First-principles data

Compound; Space group; Theory; Remark; Highest Γ-point phonon frequency [1/cm]
Ru3Sc2Ta; P4/mmm; DFT-PBEsol; without LO-TO splitting; 321
Cu3V; Fm-3m; optPBE-vdW; without LO-TO splitting; 245